Q: What does LAK give for C$_2$NbSi in P3m1 (remark: doubtful: it includes the strain energy of another functional's geometry)?
A: The enthalpy of formation is 0.0 eV atom⁻¹.

Q: What does LDA give for H$_3$NiSn in Cmcm?
A: The volume is 11 A^3/atom.